Computed values

ErCu6O8Cl (Fm-3m) | r²SCAN+U | ΔE_f -1.31 eV per atom
AuCs3Si4 (Pmmn) | r2SCAN meta-GGA | calculated density 4.14 g/cm³ | energy relative to competing phases -33 meV/atom | atomization energy per atom 3.25 eV per atom
Mo2V2MgS8 (Imm2) | r2SCAN meta-GGA | TD-DFT optical penetration depth δ_p at λ = 30.4 nm 50.3 nm | TD-DFT optical penetration depth δ_p at λ = 58.4 nm 10.7 nm | reflectance at a wavelength of 30.4 nm from time-dependent density functional theory 0.10 % | reflectance at a wavelength of 58.4 nm from time-dependent density functional theory 20.9 %
SnGa4Sb2Se (I-42m) | r2SCAN meta-GGA | r2SCAN electron-phonon coupling constant λ at a doping of 0.1 holes per atom 0.66 | r2SCAN logarithmically averaged phonon energy ħω_log at a doping of 0.1 holes per atom 11.1 meV | T_c (anisotropic, r2SCAN, 0.1 holes/atom) 3.4 K | r2SCAN superconducting transition temperature at a doping of 0.1 holes per atom 3.4 K
MoRbBr3Cl3 (Cm) | r²SCAN+U+rVV10 (remark: the magnetic order is undecided) | maximum local magnetic moment 0.86 Bohr magnetons | saturation magnetization 0.05 T | lowest energy among non-FM spin configurations, referenced to FM 0.0 meV per magnetic atom
Ga2Ba6O (P21/c) | r2SCAN meta-GGA (remark: the magnetic order is undecided) | maximum local magnetic moment 0.07 Bohr magnetons | saturation magnetization 0.04 T | magnitude of the spin polarization at the Fermi level 4 %
Mg2TaN3 (Cmc21) | PBE0 | calculated minimum vertical gap between the valence and conduction bands 5.14 eV | calculated band gap including spin-orbit coupling 4.94 eV | calculated density 5.71 g/cm³ | energy relative to competing phases 59 meV/atom
CaSb3O7 (Pnma) | r2SCAN meta-GGA | calculated density 5.31 g/cm³ | energy relative to competing phases 234 meV/atom | atomization energy per atom 4.37 eV per atom | total density of states (TDOS) at E_F 0.24 per eV per atom
ScTi2N (Cmmm) | r2SCAN meta-GGA | ΔE_f -1.02 eV per atom
Nb2PdO6 (P42/mnm), transition: Néel | HSE06 fit to orders | mean-field T_N from exchange constants fitted to magnetic orderings in HSE06 88 K | Curie-Weiss temperature from HSE06 energy mapping -75 K
(021)-oriented Cu2GeTe2Se surface (Cmc21) | r²SCAN+rVV10 | surface energy σ 0.42 J/m2
BaSn3O4 (P-62c) | HSE06 hybrid DFT | volume per atom 19.5 A^3/atom